Simulation summary

| Formula | Space group | Method | Calculated energy band gap [eV] |
|---|---|---|---|
| CaB3C3 | R32 | r2SCAN | 0.00 |
| TiSnS3 | Pnma | rev-vdW-DF2 | 0.20 |